First-principles data

Within r²SCAN, a •N≡Si2Ga dangling bond with the N replaced by S, near the interface of Si3N4 on polar-face GaN (depth 1.4 Å in a-Si3N4 from interface 1 with the Ga face (0001) of GaN) (remark: one site in one model; not checked against measurements) is found to have a passivation reaction energy (negative if exothermic) exchanging atoms with orthorhombic S8 and N2 molecules (Fermi level at mid-gap of GaN) of -0.78 eV.